{"compound": "Cu1 O1 S1 Zn1", "space_group": "P3m1", "system": "(11-20) surface, 10.0 Å thick film", "method": "vdW-DF2", "remark": "doubtful: it includes the strain energy of another functional's geometry", "γ_surf [J m⁻²]": 0.40}
{"compound": "Co5 Ta1", "space_group": "Cmmm", "system": "(1 0 0) surface, 3.6 Å thick film", "method": "EAM (force field)", "γ_surf [J m⁻²]": 2.21}
{"compound": "Cu2 Ge1 S2 Te1", "space_group": "Imm2", "system": "(1 0 0) surface, 5.9 Å thick film", "method": "DFT-PBEsol", "γ_surf [J m⁻²]": 0.41}
{"compound": "Cr2 Mo1 N4 V1", "space_group": "P-6m2", "system": "(11-20) surface, 5.5 Å thick film", "method": "MACE-MPA-0 (machine-learned potential)", "γ_surf [J m⁻²]": 1.87}
{"compound": "As1 B1 Ba1 Ir2", "space_group": "I4mm", "system": "(1 0 0) surface, 7.9 Å thick film", "method": "DFT-r2SCAN", "γ_surf [J m⁻²]": 1.23}
{"compound": "Co2 Ir1", "space_group": "C2/m", "system": "(0 0 1) surface, 17.5 Å thick film", "method": "DFT-r2SCAN", "remark": "doubtful: it includes the strain energy of another functional's geometry", "γ_surf [J m⁻²]": 2.33}
{"compound": "Mo2 Ta1 W2", "space_group": "R-3m", "system": "(0001) surface, 13.7 Å thick film", "method": "HSE03", "remark": "doubtful: it includes the strain energy of another functional's geometry", "γ_surf [J m⁻²]": 3.37}
{"compound": "Bi1 S1 Te1", "space_group": "C2/m", "system": "(1 1 0) surface, 16.4 Å thick film", "method": "DFT-r2SCAN", "remark": "doubtful: it includes the strain energy of another functional's geometry", "γ_surf [J m⁻²]": 0.27}